DFT results

| formula | symmetry | method | result |
|---|---|---|---|
| FrNiP3O9 | R32 | r²SCAN+U shifted to the HSE06 gap | refractive index at 589 nm (across c) 1.58; refractive index at 589 nm (along c) 1.56 |
| monoclinic TiAsO<sub>4</sub> | Cm, No. 8 | r²SCAN+U shifted to the HSE06 gap | refractive index at 589 nm (along b) 2.05; refractive index at 589 nm (nearly perpendicular to the ab plane) 2.07; refractive index at 589 nm (at 6° from a) 2.32 |
| Ba2HfO2S2 | I4/mmm | r²SCAN shifted to the HSE06 gap | refractive index at 589 nm (across c) 2.25; refractive index at 589 nm (along c) 2.36 |
| GeNb2Te4 | P21/c | r²SCAN+rVV10 shifted to the HSE06 gap | refractive index at 589 nm (nearly perpendicular to the ab plane) 3.96; refractive index at 589 nm (along b) 4.22; refractive index at 589 nm (at 5° from a) 5.03 |